TiMnRhSn (F-43m), using the TiMnCoSn cell parameters; r²SCAN; largest spin moment on one atom 0.000 μB
NiAlF6 (C2/m), using the PtAlF6 cell parameters; r²SCAN+rVV10; largest spin moment on one atom 0.970 μB
V3Ge2Sn (Imm2); HSE (remark: doubtful); largest spin moment on one atom 2.497 μB
CaRhF6 (R-3); HSE (remark: doubtful: it relaxed to a cell whose proportions differ from the given one's by over 8%); largest spin moment on one atom 0.687 μB
Ba2LaFeO6 (Fm-3m), using the Ba2ScFeO6 cell parameters; r²SCAN; largest spin moment on one atom 2.422 μB
BaFeSO (P2_1/m); rev-vdW-DF2; largest spin moment on one atom 3.035 μB
CuFe2IO6 (R3); r²SCAN+rVV10; largest spin moment on one atom 3.850 μB
Ge2NiCl6 (P-3); HSE; largest spin moment on one atom 1.675 μB
DyNi2O6 (P-31m); PBEsol+U; largest spin moment on one atom 5.103 μB
copper(II) metasilicate (Pmma), +3% strain along [010], no Poisson relaxation; rev-vdW-DF2+U (remark: not the ground state); largest spin moment on one atom 0.726 μB
Mn2CoAl (F-43m), under biaxial strain of +1.5% in the (110) plane; rev-vdW-DF2; largest spin moment on one atom 3.054 μB
ScZrCoZn (P4mm); r²SCAN (remark: doubtful: two programs disagree under PBEsol); largest spin moment on one atom 1.481 μB